DFT-r2SCAN run on Mn3Nb2Ru3 (space group Cmmm), constrained to the Nb2V3Ru3 lattice finished: density of electronic states g(E) within roughly 0.2 eV on either side of the Fermi level = 0.708 states/eV per atom, spin polarization around the Fermi energy = 0.49 %, maximum local spin moment = 3.721 μB
DFT-r2SCAN run on A15 Mo3Ga (space group Pm-3n) finished: density of electronic states g(E) within roughly 0.2 eV on either side of the Fermi level = 0.447 states/eV per atom